First-principles data

Within HISS, MnAu₂GeS₄ (space group I4̄, tetragonal) is found to have a mh* (harmonic average over directions) of 0.915 m_0 and a maximum site-projected spin moment of 4.515 μB. Within DFT-r2SCAN, PbSrCl₄ (space group P4/mmm, tetragonal) is found to have a mh* (harmonic average over directions) of 1.353 m_0. Within rev-vdW-DF2, MgBaTe₂ (space group R3m, rhombohedral) is found to have a mh* (harmonic average over directions) of 0.273 m_0. MgPb4Te4Se (space group C2/m) was studied in DFT-PBEsol, where its mh* (harmonic average over directions) equals 0.153 m_0, its G_VRH equals 25.07 GPa, its Young's modulus (Voigt–Reuss–Hill average) equals 63.89 GPa, its largest normal-mode wavenumber at the simulation cell's Brillouin-zone center equals 179.1 cm^-1, its Hill-averaged Poisson ratio equals 0.275 and its longitudinal acoustic velocity (polycrystalline average) equals 3.221 km/s. Within DFT-PBEsol, Na3TaSe2S2 (space group Fmm2) (remark: doubtful) is found to have a mh* (harmonic average over directions) of 6.319 m_0. Within DFT-r2SCAN, BaSrNI (space group P3̄m1, trigonal) (remark: doubtful) is found to have a mh* (harmonic average over directions) of 3.876 m_0. RhKO₂ (space group Fd3̄m, cubic) was studied in DFT-PBEsol (remark: doubtful), where its mh* (harmonic average over directions) equals 4.543 m_0. Within HLE16, AgBa₂P (space group R3̄m, rhombohedral) is found to have a mh* (harmonic average over directions) of 0.927 m_0. Zn₂CdS₃ (space group I4̄m2, tetragonal) ((001) plane strained biaxially by +2.25%, remaining dimensions unchanged) was studied in AM05+U, where its mh* (harmonic average over directions) equals 0.379 m_0. Cd₃MgSe₂Te₂ (space group Cmm2, orthorhombic) was studied in DFT-PBEsol, where its mh* (harmonic average over directions) equals 0.216 m_0, its G_VRH equals 14.10 GPa, its Young's modulus (Voigt–Reuss–Hill average) equals 38.25 GPa, its Hill-averaged Poisson ratio equals 0.356 and its longitudinal acoustic velocity (polycrystalline average) equals 3.471 km/s. KGaSSe (space group C2/m) was studied in r2SCAN+rVV10 (remark: doubtful), where its mh* (harmonic average over directions) equals 0.482 m_0. Na₂K₂CsH₅ (space group C2/m, monoclinic) was studied in SOGGA, where its mh* (harmonic average over directions) equals 1.401 m_0.